## hydrogenated amorphous silicon nitride (SiN:H) with 20% H (modelled as Si44N62H26), one NO molecule, at one cell's bottleneck, in a ring of 9 Si and 9 N atoms, centred 1.69 Å from the nearest atom of the undisturbed glass, closest contact O to H 1.93 Å
PBE0-D3(BJ) on r2SCAN+rVV10 geometries results
remark: not checked against measurements; the glass is a bond-switching model; the search can miss sites where the gas takes an electron or reacts; for the intact gas, which may also react with the glass; a lower site may be missing
activation energy for diffusion, from the most stable site to the top of the easiest path through the glass: 1.08 eV

## a-Ga2O3, one H2O molecule
r2SCAN on r2SCAN+rVV10 geometries results
remark: not checked against measurements; a learned potential made the glass; for the intact gas, which may also react with the glass; may be too low, as a cell with no path isn't counted; in some cells the gas reacts beyond the saddle, or one of the path's saddles is unconfirmed, so the barrier may be too low, or a lower site may be missing
barrier to diffusion (highest point of the easiest path through the glass, relative to the lowest site, median from one cell): 2.62 eV

## a-SiBCN (8 at.% H, Si28B24N54C8H10 supercell), one CO molecule, bottleneck ring of one model cell (8 Si, 3 B, 11 N), center-to-nearest-atom distance 2 Å in the undisturbed glass, minimum contact distance 2.20 Å (O···H)
rev-vdW-DF2 on r2SCAN+rVV10 geometries results
remark: not checked against measurements; the glass is a bond-switching model; for the intact gas, which may also react with the glass; counted from a lower form of the glass
activation energy for diffusion, from the most stable site to the top of the easiest path through the glass: 1.76 eV

## amorphous SiCN:H with a hydrogen content of 21 at.% (simulation cell Si46N32C26H28), one Xe atom, bottleneck ring of one model cell (11 Si, 5 C, 6 N), center-to-nearest-atom distance 1.83 Å in the undisturbed glass, minimum contact distance 2.49 Å (Xe···H)
r2SCAN on r2SCAN+rVV10 geometries results
remark: not checked against measurements; the glass is a bond-switching model; counted from a lower form of the glass
activation energy for diffusion, from the most stable site to the top of the easiest path through the glass: 1.83 eV